With r²SCAN+SOC, we obtain for Ge substituting for Al (site 2 of 3) in In3Al3P5Sb (space group P3m1) (1 in 12) a density of states within about 0.4 eV of the Fermi energy of 0.077 states/eV per atom.
With HSE06, we obtain for SrCuTaS4(100) (space group P21/m) (film 11.1 angstroms in thickness) an electron affinity χ of 4.96 eV.
With LDA, we obtain for Y3Fe2B2N3 (space group I4/mmm) a net spin moment of 0.23 μ_B/atom.
With WC, we obtain for KHgSe(001) (space group C2/m) (film 14.5 angstroms in thickness) (remark: doubtful: it includes the strain energy of another functional's geometry) a surface energy σ of 0.15 J m⁻².
With MACE-MPA-0 (machine-learned potential), we obtain for the (100) surface of Ta4AlSi (space group I422) (6.2 Å film) a surface energy σ of 2.60 J m⁻².
Calculations on Sc4PdIn3 (space group P4/mmm) with HSE06 (remark: doubtful: it includes the strain energy of another functional's geometry) yield a ΔHf of -0.65 eV per atom.
With r2SCAN, we obtain for BaSrGeSe4 (space group P21/m) an a-axis lattice constant of 7.099 Å, a cell parameter along the b axis of 7.094 Å and a c lattice constant of 8.853 Å.
With PBEsol+DMFT, we obtain for Mn2CoSn(110) (space group F-43m) (film 8.4 angstroms in thickness) a maximum PM-phase persistent d-shell moment of 3.836 μB and a largest equal-time local magnetic moment of any d shell of 3.933 μB.
Calculations on a neutral zinc monovacancy (site 3 of 8) in Zn8SeTe7 (space group P3m1) (relative to the pure elements, supercell of 48 atoms) with LDA (remark: doubtful: it includes the strain energy of another functional's geometry) yield an E_form of 2.61 eV.
With HSE06@PBE, we obtain for a 2D sheet of SnO2 (space group P-3m1) (3-layer stack) an electron affinity χ of 5.67 eV. As measured, SnO2 (P42/mnm) has an electron affinity of 4.3 eV.
Calculations on Ba2NiGe(11-20) (space group R3m) (film 4.3 angstroms in thickness) with r2SCAN yield a density of states within about 0.2 eV of the Fermi energy of 1.118 states/eV per atom.
With HSE06, we obtain for LaBiFe2O6 (space group R32) a net spin moment of 1.00 μ_B/atom.
With BEEF-vdW, we obtain for PdPtNiTe6 (space group P312) a density of states within about 0.4 eV of the Fermi energy of 0.510 states/eV per atom and a formation energy referenced to the P-31m phases of Pd2NiTe6 and Pt2NiTe6 of 1.748 meV atom⁻¹.
Calculations on Ag5Cu4(10-11) (space group P-3m1) (film 9.5 angstroms in thickness) with PBEsol yield a work function φ of 4.41 eV.
With LDA, we obtain for CoGa2Al6(10-10) (space group P-62m) (film 5.9 angstroms in thickness) a work function φ of 4.56 eV.
With PBEsol, we obtain for a (001) film of Mg3PdIn (about 9 Å thick (on the ordered crystal's own axes)) an a-axis lattice constant of 4.538 Å, a cell parameter along the b axis of 10.22 Å, a mean NN distance of 2.714 Å and a distance between the outermost atomic planes of 6.806 Å.
With N12, we obtain for a tellurium substitutional on sulfur (next to 2 Sn and 1 Zr) in ZrSn3S4Se4 (space group C2/m) (substituted fraction x = 1/8) a computed gap between the highest occupied and lowest unoccupied levels of 0.000 eV.
Calculations on the (100) surface of LaPt2Ge (space group Cmcm) (10.2 Å film) with SCAN+rVV10 (remark: doubtful: it includes the strain energy of another functional's geometry) yield a surface energy σ of 1.39 J m⁻².
With r2SCAN, we obtain for a manganese substitutional on cadmium in chalcopyrite CdSnAs2 (substituted fraction x = 1/8) an a-axis lattice constant of 6.132 Å, a c lattice constant of 11.97 Å, an average distance from the dopant site to its 4 nearest neighbors of 2.561 Å and a relative change in mean atomic volume of -0.877 %.
Calculations on HfRhCuAl (space group F-43m) with r2SCAN yield a density of states within about 0.4 eV of the Fermi energy of 0.531 states/eV per atom.
Calculations on CaLa2AgAu5 (space group Amm2) with PET-OMat-S (machine-learned potential) yield a polycrystalline transverse sound velocity of 1.055 km s⁻¹ and an elastic-constant Debye temperature TD of 122.8 K.
Calculations on Rb4IrO4(100) (space group I4/m) (film 8.2 angstroms in thickness) with HISS (remark: not the ground state) yield an ionisation energy of 2.86 eV.
Calculations on MgTiCu4 (space group P4/mmm) with PBEsol+SOC yield a density of states within about 0.4 eV of the Fermi energy of 0.576 states/eV per atom, a largest local spin magnetic moment μ_spin of 0.298 μB and a maximum absolute local orbital moment of 0.003 μB.
Calculations on the (010) surface of imiterite (Ag2HgS2) (space group P21/c) (11.8 Å film) with PBEsol+D3(BJ) yield a computed VBM–CBM gap of 0.81 eV.
Calculations on a tellurium substitutional on sulfur (next to 1 Mo and 2 Nb) in a sheet of NbMoS2Se2 (substituted fraction x = 1/12) with WC yield a density of states within about 0.4 eV of the Fermi energy of 0.522 states/eV per atom.
With HSE06, we obtain for a neutral hafnium-on-scandium antisite defect in ScHf2ZrN4 (space group P2/m) (relative to the pure elements, supercell of 32 atoms) (remark: doubtful: it includes the strain energy of another functional's geometry) an E_form of 0.89 eV.
Calculations on a neutral H interstitial in HfZrGe2O8 (space group Pm) (24-atom cell, from the pure elements) with PBEsol yield an E_form of 0.87 eV.
With LDA, we obtain for CdHg3Se3Te (space group R3m) a computed VBM–CBM gap of 0.00 eV.
With rigid-ion Morse (force field), we obtain for SrMg2O3(010) (space group Immm) (film 4.1 angstroms in thickness) a surface energy σ of 0.90 J m⁻².
Calculations on Ag2Cu3 (space group R-3m) with MACE-MPA-0 (machine-learned potential) yield an average volume per atom of 14.6 Å³/atom.
Calculations on a neutral selenium monovacancy (site 2 of 3) in La8P3Se5 (space group R-3m) (32-atom supercell) with r2SCAN yield a density of states within about 0.4 eV of the Fermi energy of 0.478 states/eV per atom.
With PET-OMat-S (machine-learned potential), we obtain for Cd2Zn2Hg2S5Te (space group P1) an average volume per atom of 25.7 Å³/atom.